Computed values

formula & space group & method & remark & result \\
\hline
Ta3W & Cmcm, No. 63 & r2SCAN & - & average DOS within approximately ±0.2 eV of the Fermi level 0.976 states/eV per atom \\
Zr2AuZn & P4mm & r2SCAN & - & e-ph resistivity at 300 K (I ∥ ab) 19.35 micro-ohm cm; phonon-limited resistivity along the c axis at 300 K 70.15 micro-ohm cm; electron-phonon coupling parameter 0.286; mean free path le of conduction electrons at 300 K 8.188 nm \\
B2Li2O6Zr & R-3m, No. 166 & PBEsol & - & formation energy from the elements -2.6 eV per atom \\
CdF4Tl2 & I4/mmm, No. 139 & rev-vdW-DF2 & - & calculated lowest direct band-gap energy E_dir 3.585 eV \\
F6Li2Si & P-31m, No. 162 & TM & - & mean atomic volume 9 Å3/atom \\
ErNaSe2 & R-3m, No. 166 & PBEsol & - & average DOS within approximately ±0.2 eV of the Fermi level 1.511 states/eV per atom; mean magnitude of the group velocity on the Fermi surface 0.441 10⁵ m/s; spin polarization P close to the Fermi level -90.60 %; maximum spin magnetic moment on a single atom 2.730 Bohr magnetons \\
Cd3FeIr2 & P4/mmm, No. 123 & LDA & not the ground state & average DOS within approximately ±0.2 eV of the Fermi level 0.770 states/eV per atom; spin polarization P close to the Fermi level -58.79 %; maximum spin magnetic moment on a single atom 2.509 Bohr magnetons \\
MgCdZn2O4 & P-42m & PET-MAD-S 1.6+D3(BJ) (machine-learned potential) & without LO-TO splitting & top zone-centre optical mode 532 cm⁻¹ \\